Simulation summary

Hf2ZrTiN4 (R-3m), W substituting for Hf, 1 in 8 | HSE06 hybrid DFT | density of states N(E) averaged over approximately E_F ± 0.4 eV: 0.269 states/eV per atom